Co₇Ni₅ intermetallic (Pmm2); r2SCAN; shear modulus G 92.0 GPa; modulus of elasticity 242 GPa; Poisson coefficient 0.32; theoretical density 9.19 g cm⁻³; bulk modulus of elasticity 218 GPa; universal anisotropy index (5G_V/GR + KV/KR − 6) 2.0
Y₁₂MgCu₆ intermetallic (Im3̄); r2SCAN; shear modulus G 28.9 GPa; modulus of elasticity 73.7 GPa; Poisson coefficient 0.28; theoretical density 5.00 g cm⁻³; bulk modulus of elasticity 54.7 GPa; universal anisotropy index (5G_V/GR + KV/KR − 6) 0.00